DFT results

Task: estimate the r2SCAN result for Ta replacing Ru at the coincidence interface of RuAl(110) with O-terminated α-quartz SiO2(0001) (one solute atom per 1.26 nm², matched at 10:6 surface cells, rotated by 0°, SiO2 strained by 1.1% and -1%) (remark: not checked against measurements; an idealized interface, with no sites tried inside the SiO2; the partner has distorted; may not be fully relaxed; the host has moments that may be an artifact; the interface was relaxed in a higher electronic state; the conductor would break within itself first; the fracture surfaces are metastable; the bare oxygen-rich face may have a lower form).
Answer: free surface segregation energy, bulk RuAl substitutional site → RuAl fracture surface (negative when surface-bound) -2.37 eV